[PW6B95-D3(BJ)//ωB97X-D3(BJ)] gas-phase abstraction Ru(MeCp)2 + H → Ru(cyclo[C(CH2)CHCHCHCH])(MeCp) + H2 (remark: the same calculation in ωB97M-V missed its lab check on activation energies): Δ‡H at 298 K (doublet PES, referenced to separated reactants) = 22.3 kJ/mol
[PBE0-D3(BJ)//ωB97X-D3(BJ)] gas-phase oxidative addition Ru(chd)(CO)2 + HF → RuH(chd)F(CO)2, chd: 1,3-cyclohexadiene (remark: the same calculation in ωB97M-V missed its lab check on activation energies): enthalpic barrier at 298 K from infinitely separated reactants along the singlet reaction path = 86.6 kJ/mol
[r2SCAN-D4//ωB97X-D3(BJ)] Si(CH3)2(N(CH3)2)(OCH3) + CH3OH → Si(CH3)(N(CH3)2)(OCH3)2 + CH4 (gas phase) (remark: the same calculation in ωB97M-V missed its lab check on activation energies): enthalpic barrier at 298 K from infinitely separated reactants along the singlet reaction path = 151.8 kJ/mol
[r2SCAN-D4//ωB97X-D3(BJ)] gas-phase formation of WO(CH3S)F3 and HF from WOF4 and CH3SH by protonolysis (remark: the same calculation in ωB97M-V missed its lab check on activation energies; the saddle lies below the separated products): enthalpic barrier at 298 K from infinitely separated reactants along the singlet reaction path = 27.0 kJ/mol
[PBE0-D3(BJ)//ωB97X-D3(BJ)] the gas-phase protolysis BH2Br + H2 → BH3 + HBr (remark: the same calculation in ωB97M-V missed its lab check on activation energies; the saddle lies below the separated products): enthalpic barrier at 298 K from infinitely separated reactants along the singlet reaction path = 72.5 kJ/mol
[r2SCAN-D4//ωB97X-D3(BJ)] abstraction reaction Co(TMEDA)Cl2 + NH2 -> Co(CH3N(CH2)CH2CH2N(CH3)CH3)Cl2 + NH3 (gas phase), tmeda: tetramethylethylenediamine (remark: the same calculation in ωB97M-V missed its lab check on activation energies): enthalpy of activation at 298 K (triplet pathway, from separated reactants) = 0.8 kJ/mol
[PW6B95-D3(BJ)//ωB97X-D3(BJ)] gas-phase formation of BBr(NH2)2 and HBr from BBr2NH2 and NH3 by protonolysis (remark: the same calculation in ωB97M-V missed its lab check on activation energies): enthalpic barrier at 298 K from infinitely separated reactants along the singlet reaction path = 13.4 kJ/mol
[CCSD(T)//ωB97X-D3(BJ)] gas-phase protolysis TiCpCl3 + HCl → TiCl4 + CpH (remark: the same calculation in ωB97M-V missed its lab check on activation energies; its basis overbinds saddles with such heavy atoms, so the barrier is probably too low): enthalpic barrier at 298 K from infinitely separated reactants along the singlet reaction path = 155.6 kJ/mol
[ωB97M-V//ωB97X-D3(BJ)] gas-phase formation of Ta(CH3O)3Br2 and HBr from Ta(CH3O)2Br3 and CH3OH by protonolysis (remark: this method missed its lab check on activation energies): enthalpic barrier at 298 K from infinitely separated reactants along the singlet reaction path = -8.2 kJ/mol
[r2SCAN-D4//ωB97X-D3(BJ)] gas-phase protolysis Ni(CH2CHCH2)Cp + CH3C(O)OH → Ni(CH2CHCH2)(CH3C(O)O) + CpH (remark: the same calculation in ωB97M-V missed its lab check on activation energies; part of the path wasn't followed, so the barrier may be higher): enthalpic barrier at 298 K from infinitely separated reactants along the singlet reaction path = 43.2 kJ/mol
[r2SCAN-D4//ωB97X-D3(BJ)] gas-phase protolysis Mo((CH3)3CN)2(N(CH3)2)2 + CH3OH → Mo((CH3)3CN)2(N(CH3)2)(CH3O) + HN(CH3)2 (remark: the same calculation in ωB97M-V missed its lab check on activation energies): enthalpic barrier at 298 K from infinitely separated reactants along the singlet reaction path = -4.8 kJ/mol
[CCSD(T)//ωB97X-D3(BJ)] gas-phase oxidative addition Rh(EtCp) + HF → RhH(EtCp)F (remark: the same calculation in ωB97M-V missed its lab check on activation energies; its basis overbinds saddles with such heavy atoms, so the barrier is probably too low): enthalpic barrier at 298 K from infinitely separated reactants along the singlet reaction path = -4.8 kJ/mol